Calculated properties

Calculations on an N vacancy near the SiO$_{2}$/polar-GaN interfaces (1.3 Å into the GaN from interface 1, the Ga face, (0001), of GaN against SiO2, at a site bonded to 4 Ga) with HSE (remark: one site in one model; one charge is only metastable; the defect moves or rebonds away from this site; includes a wider rearrangement of the stack; this method missed its lab check) yield a (-1/-2) charge transition level above the VBM of GaN of 4.34 eV, an energy from the -1/-2 defect transition level up to the GaN CBM of -1.13 eV, a trap energy E$_{T}$ − E$_{V}$ for the -1/-2 transition, with respect to the a-SiO$_{2}$ valence band of 5.37 eV, a CTL (-1/-2) depth below the a-SiO$_{2}$ CBM of 2.10 eV, a (-1/-3) charge transition level above the VBM of GaN of 4.28 eV and an energy from the -1/-3 defect transition level up to the GaN CBM of -1.07 eV.

Calculations on an isolated Sr⁰–Cs⁰ atom pair (lowest electronic state found, relative to the separate atoms) with scalar-relativistic MP2 (remark: not checked against measurements) yield an interatomic potential at 2.8 Å of 2.299 eV, an interatomic potential at 3 Å of 1.650 eV, an interatomic potential at 3.25 Å of 1.055 eV, an interatomic potential at 3.5 Å of 0.633 eV, an interatomic potential at 3.75 Å of 0.353 eV and an interatomic potential at 4 Å of 0.181 eV.

Calculations on the reaction ScCl3* → ScCl2* + Cl* on Al/Sc-terminated Al3Sc(111) with harmonic transition-state theory on rev-vdW-DF2 (remark: this method missed its lab check on barriers) yield a log10 of the rate constant of the forward reaction in s⁻¹ at 200 °C of 5.3, a log10 of the rate constant of the forward reaction in s⁻¹ at 300 °C of 6.6, a log10 of the rate constant of the forward reaction in s⁻¹ at 400 °C of 7.5, a log10 of the reverse reaction rate per site in s⁻¹ at unit coverages and 300 °C of 12.0 and a log10 of the reaction probability per gas-surface collision at 300 °C of 0.0.

Calculations on (2,4-dimethylpentadienyl)(ethylcyclopentadienyl)ruthenium adsorbed on a full inhibitor layer of (dimethylamino)trimethylsilane (bound by SiMe3(NMe2) + H* → SiC3H9* + C2H7N; 2.8 per nm²), less one molecule per cell, on amorphous SiO2 with 4.1 OH per nm² (1.45 nm² cell) with r2SCAN+rVV10 (remark: not checked against measurements; one patch of a glass that a learned potential made; the slab has a lower form) yield an adsorption energy for molecular (undissociated) adsorption, negative if favourable of -0.78 eV.

With PBEsol ΔSCF on r2SCAN+rVV10 geometries, we obtain for an O atom (in MoO2; bonded to Mo) of the adsorbed product of the step MoO2Cl* → MoO2* + Cl* (earlier: MoO2Cl2 dissociates at its bond to Cl) on pristine Ir(111) (coverage 0.98 per nm²) (remark: its lab check passed, but had no case like this; the product may have lower forms) a binding energy of the O 1s photoemission line (zero at the Fermi level, calibrated using one measured line) of 529.23 eV.

Calculations on gaseous MoBr(CO)4⁺ (singlet, cation of: bromotetracarbonylmolybdenum) with PBE0-D3(BJ)//ωB97X-D3(BJ) (remark: a ground state's spin is unsure) yield a singlet–triplet splitting ΔE$_{ST}$ (triplet minus singlet, no ZPE) of 0.21 eV.

With r2SCAN+rVV10, we obtain for a full inhibitor layer of butylphosphonic acid (bound by BuPO3H2 + OH* → PC4H10O3* + H2O) on amorphous Al2O3 with 7.2 OH per nm² (1.11 nm² cell, 5.4 molecules per nm²) (remark: one patch of a glass that a learned potential made; the slab has a lower form) a highest occupied Kohn-Sham eigenvalue of the slab, measured from the vacuum level of -6.36 eV and an E$_{CBM}$ − E$_{vac}$ of the slab of -1.65 eV.

With HSE, we obtain for V_O defect in amorphous InGaZnO$_{4}$ with a low density of 5.24 g/cm³ (remark: a learned potential made the glass; not checked against measurements; the RPA puts such levels lower in energy) a transition energy E(+2/0), standard deviation over sites of 0.35 eV, a std. dev. of ε(+2/0) across sites, each charge state taken after any hop to lower energy of 0.20 eV and a site-to-site standard deviation of the ε(+2/0) charge-transition level, both charge states at the same site of 0.35 eV.

With r²SCAN, we obtain for V_O + N near the interface of a-Al$_{2}$O$_{3}$ on a-InGaZnO$_{4}$ (0.4 Å into the amorphous Al2O3 from interface 2) (remark: one site in one model; a metastable level in HSE06; includes a wider rearrangement of the stack; the same calculation in HSE06 missed its lab check) a trap energy E$_{T}$ − E$_{V}$ for the +3/+2 transition, with respect to the a-InGaZnO$_{4}$ valence band of 0.68 eV, a trap energy E$_{T}$ − E$_{V}$ for the +2/+1 transition, with respect to the a-InGaZnO$_{4}$ valence band of 1.12 eV and a trap energy E$_{T}$ − E$_{V}$ for the +1/0 transition, with respect to the a-InGaZnO$_{4}$ valence band of 0.97 eV.

Calculations on the third intermediate in the aqueous cleavage of the Ge-Sn bond of GeF3-SnH3 (a cluster model of GeSn) by OH⁻ (3 further explicit waters, etchant at 1 mol/L, associative path; at this point: with the bond broken and a new group on the center) with ωB97M-V/SMD//B3LYP-D4 yield an intrinsic atomic orbital (IAO) charge on the Ge center of 1.86 e and an IAO atomic charge on the departing Sn atom of -0.13 e.

With a collision-limit estimate on ωB97M(2)//PBE0-D3(BJ) with Lindemann falloff, we obtain for the gas-phase reaction cyclo[CH2CHCHCH2CHCHCHCH] → cyclo[CH2CHCHCHCHCHCHCH] + H (remark: not checked against measurements) a log10(k$_{max}$ / s⁻¹) at 300 °C in 100 Pa N$_{2}$, with k$_{max}$ an upper bound on the rate constant of -12.0.

Calculations on gallium sesquioxide (Ga$_{2}$O$_{3}$) [C2/m] (β-gallia-type structure, axes b < c < a, β = 104°, in shear on (100) along [011], other stresses relaxed) with r²SCAN (remark: not checked against measurements) yield a critical engineering shear strain at the stress peak of 21.9 %.

Calculations on the reaction dmpd* + O* → CH3C(CH2)CC(CH2)CH3* + OH* on Ru(10-11) (dmpd: 2,4-dimethylpentadienyl) with RPBE//rev-vdW-DF2 yield a transition-state energy relative to the separately adsorbed reactants of 1.43 eV.

With HISS, we obtain for O vacancy in amorphous In–Ga–Zn–O with a cation ratio In:Ga:Zn of 1:1:4 (mean over sites) (remark: a learned potential made the glass; not checked against measurements; in r2SCAN it would probably ionise first at most sites; a larger cell would probably lower r2SCAN's barrier at most sites) a lowest one-hop vacancy diffusion barrier, q = 0 of 2.20 eV.

With r2SCAN+rVV10, we obtain for MoCl5 adsorbed on a full inhibitor layer of acetic acid (bound by AcOH + OH* → C2H3O2* + H2O; 5.6 per nm²) on Cu$_{2}$O(100) surface bearing 5.6 bridging OH groups per nm², representing the native oxide of copper (1.43 nm² cell) (remark: its electronic state is in doubt) a shortest distance from the molecule's Mo to an inhibitor's O of 2.24 Å, a vertical position of the precursor's Mo atom relative to the topmost non-hydrogen atom of the unperturbed layer, positive above of 1.2 Å and a Q$_{Bader}$(adsorbate) of -0.37 e.

Calculations on the Mo$_{i}$ defect in monoclinic hafnium(IV) oxide [P2$_{1}$/c] (net spin 1 μB at charge -3 and 0 μB at charge -4) with DD-r2SCAN (remark: one charge is never the lowest (negative U)) yield an offset ΔQ of the potential energy curve minima for charge states -3 and -4 of 6.26 amu^½ Å and a largest single-atom relaxation between charge states -3 and -4 of 0.40 Å.

With dielectric-dependent range-separated hybrid r2SCAN, we obtain for Zr atom adsorbed on the surface of a freestanding 1T-ZrSe$_{2}$ monolayer (remark: such values missed their lab check) a double donor level (2+/+) above E$_{v}$ of 0.73 eV, a double donor level (2+/+) below E$_{c}$ of 1.09 eV, a defect level ε(+2/+1) with respect to the vacuum level of -5.77 eV, a donor level (+/0) above E$_{v}$ of 1.02 eV, a donor level (+/0) below E$_{c}$ of 0.80 eV and a defect level ε(+1/0) with respect to the vacuum level of -5.48 eV.

Calculations on Y,Ga-codoped polar orthorhombic (Pca2_1) Hf$_{0.5}$Zr$_{0.5}$O$_{2}$ with Y on 6.25% and Ga on 6.25% of the cation sites and compensating vacancies on 3.12% of the O sites (stress-free, one quasi-random Hf14Zr14Y2Ga2O62 cell) with r2SCAN+rVV10 yield an average volume per cation of 33.73 Å3 and an average anion off-centring along the polar direction, relative to the fluorite sites of 0.247 Å.

Calculations on the aqueous conversion of [In(C7H6N2)(H2O)5]³⁺ (octahedral, singlet, ligand bound by 1 ring N, protonated at ring N) to [In(C7H6N2)(H2O)6]³⁺ (pentagonal bipyramidal, singlet, ligand bound by 1 ring N, protonated at ring N) (balanced by liquid water; ligand, in any protonation state: benzimidazole) with r2SCAN-D4/SMD//B3LYP-D4 with no outer waters (remark: not checked against measurements) yield a standard Gibbs energy change (ΔG°, 25 °C) of 18.2 kJ/mol.

With HSE06 (partly with r2SCAN force constants) + T-matrix and Boltzmann transport, we obtain for the Ta$_{Zn}$ defect in wurtzite zinc monoxide (charge +3, no free-carrier scattering, 1e20 defects/cm³, averaged over directions) (remark: the same calculation in r2SCAN missed its lab check on dopants that give free carriers; the defect's scattering is probably a little low) a κ$_{L}$ (300 K, defect IFC perturbation only) of 26.5 W/(m K).

Calculations on Cl atom transfer from adsorbed RuCl(CO) to the Al-terminated RuAl(100) surface, leaving Ru(CO)* with RPBE//rev-vdW-DF2 (remark: this method puts whole depositions too far uphill) yield a ΔE of reaction with adsorbates at infinite separation of -0.30 eV.

With RPBE//r2SCAN+rVV10, we obtain for the reaction Ca* + F* + CH4(g) → Ca(CH3)* + HF(g) at a top Ca atom (originally bonded to 7 F) on CaF$_{2}$(111) surface (1.52 nm² cell) (remark: not checked against measurements) a reaction energy of ligand uptake of 3.21 eV.

Calculations on a nearest-neighbor N$_{O}$–H$_{i}$ pair in hafnon (hafnium(IV) silicate) (charge +1, spin 1/2, about C1 symmetry, nucleus: O with 1 Si at 1.63 Å and 2 Hf at 2.14 to 2.30 Å, 2.5 Å from the atom with the most spin) with DD-PBE0 on HSE06 geometries (remark: this charge is never the stable one) yield an isotropic ¹⁷O hyperfine constant A$_{iso}$ of -21.7 MHz, a uniaxial hyperfine constant b of the oxygen-17 nucleus (A∥ = a + 2b) of -14.6 MHz, a quadrupolar coupling constant χ of oxygen-17 of -2.37 MHz and a Voronoi spin population of the atom of 0.082 electrons.

With ωB97M-V//ωB97X-D3(BJ), we obtain for the reactant-side complex (gas-phase protolysis, MoCl$_{5}$ + HCOOH → Mo(HCOO)Cl$_{4}$ + HCl) (doublet) (remark: not checked against measurements) an enthalpy relative to the separated reactants at 298 K of -70.9 kJ/mol.

Calculations on an isolated pair of neutral K and Ru atoms (lowest electronic state found, relative to the separate atoms) with scalar-relativistic MP2 (remark: not checked against measurements) yield an interatomic potential at 1.3 Å of 29.35 eV, an interatomic potential at 1.4 Å of 18.47 eV, an interatomic potential at 1.5 Å of 11.11 eV, an interatomic potential at 1.6 Å of 6.460 eV, an interatomic potential at 2 Å of 0.951 eV and an interatomic potential at 2.2 Å of 0.124 eV.

Calculations on lone Hf atom on a substrate-free pristine hexagonal bilayer SiO$_{2}$ membrane with r2SCAN+rVV10 (remark: not checked against measurements; assumes that the spin changes freely; a lower state that displaces an atom of the sheet isn't counted) yield a barrier to cross the sheet from its most stable binding site of 2.52 eV.

With ωB97M-V//r2SCAN+rVV10 with a CCSD(T) cluster correction, we obtain for the etch step (*N)Si(OH)3 + HCOOH(g) → *NH + Si(OCHO)(OH)3(g) (HCOOH breaking the last Si-N back bond; once the site has reacted with 2 H2O) on β-Si3N4(0001) with 6.0 NH2 and 6.0 NH per nm² (1.50 nm² cell) (remark: r2SCAN+rVV10 missed its lab check on barriers) an intrinsic activation energy (relative to the adsorbed reactant) of 1.62 eV, a saddle-point energy relative to the separated reactants of 0.82 eV and a backward barrier from the adsorbed product state of 1.95 eV.

Calculations on tetragonal (P42/nmc) ZrO2 with Ge on 25% of the cation sites (stress-free, one quasi-random Zr24Ge8O64 cell) with HSE (remark: the same calculation in r2SCAN+rVV10 missed its lab check; the tetragonal cell is distorted, and is tetragonal only on average) yield an average clamped static dielectric constant of 30.2, a smallest principal component of the clamped static dielectric tensor of 17.9, an intermediate principal value of the clamped static dielectric tensor of 35.1 and a maximum principal value of the clamped static dielectric tensor (constant strain) of 37.7.

With r²SCAN, we obtain for O segregant at the Ti-terminated Mo(110)/TiN(111) coincidence interface (one solute atom per 0.98 nm², matched at 14:13 surface cells, rotated by 0.8°, TiN strained by 0.2% and -2.7%) (remark: not checked against measurements; an idealized interface, with no sites tried inside the TiN) an interstitial-solute segregation energy to the Mo fracture surface from bulk molybdenum (negative for favorable segregation) of -4.16 eV.

With ωB97M-V//ωB97X-D3(BJ), we obtain for gaseous WO2Me2 (name: dimethyldioxotungsten) an O 2p AO contribution to the ionized MO (vertical ionization) of 98 % and a r$_{rms}$ (ionized orbital, vertical ionization) of 1.6 Å.

With HSE06 on r2SCAN+rVV10 geometries, we obtain for Lu-doped wurtzite AlN with Lu on 33.3% of cation sites ((0001) film at 0% biaxial strain, one quasi-random Al32Lu16N48 cell, uniform polarization reversal through the layered hexagonal structure) a calculated energy gap (at the transition state) of 2.56 eV.

With HSE, we obtain for a near-interface trivalent carbon defect (C in place of a top-layer Si, bound to three C) in model 4 of the polar-face SiO$_{2}$/4H-SiC stack (0.9 Å into the 4H-SiC from interface 1, the Si face, (0001), of 4H-SiC against SiO2, total charge +1, reaction: C-H → bare C + H in a nearby bond) (remark: one path at one site in one model; the bonds that change differ from those named; more than one step, with one saddle converged; this method missed its lab check) an energy of the transition state relative to the neutral passivated site alone and a hole at the valence edge of 4H-SiC of 2.12 eV.